First-principles data

crystal  space group  theory  result
TiV₃Pt₈  #38  r2SCAN  density 16.46 g/cm³; energy above competing phases 70 meV/atom; cohesive energy 6.00 eV/atom; states at Fermi level 0.73 per eV per atom
NaBaO(OH)  #4  r2SCAN+rVV10  density 4.36 g/cm³; cohesive energy 4.27 eV/atom
ordered Li₂Hf₀.₇₅Ti₀.₂₅N₂  #6  r2SCAN  density 6.47 g/cm³; energy above competing phases 17 meV/atom; cohesive energy 5.05 eV/atom
Cs₂CdTe₂  #72  r2SCAN+rVV10  density 4.69 g/cm³; energy above competing phases -42 meV/atom; cohesive energy 2.67 eV/atom
Ba6SrPdSn8O24  Pmm2  r2SCANh  density 6.98 g/cm³; energy above competing phases 60 meV/atom
RaAgAuGeS₄  #18  r2SCAN  density 5.99 g/cm³; energy above competing phases -12 meV/atom; cohesive energy 3.81 eV/atom
NaCu3Hf2O6  C2/m  r2SCAN  density 6.82 g/cm³; energy above competing phases 40 meV/atom; cohesive energy 5.83 eV/atom
La4Zn3O9  Pnma  r2SCAN  density 6.68 g/cm³; energy above competing phases 55 meV/atom; cohesive energy 5.72 eV/atom
TbBiTe  #129  r2SCAN+rVV10  density 9.26 g/cm³; energy above competing phases -27 meV/atom; states at Fermi level 0.14 per eV per atom
Re₉Al₈Si₁₀  #107  PBEsol  density 10.00 g/cm³; energy above competing phases 20 meV/atom; states at Fermi level 0.15 per eV per atom
Mg₃Ag₅  #10  r2SCAN  density 7.13 g/cm³; energy above competing phases 20 meV/atom; cohesive energy 2.59 eV/atom; states at Fermi level 0.28 per eV per atom
Fe₁₁Si₅  #221  r2SCAN  density 7.39 g/cm³; energy above competing phases 64 meV/atom; cohesive energy 4.83 eV/atom; states at Fermi level 0.53 per eV per atom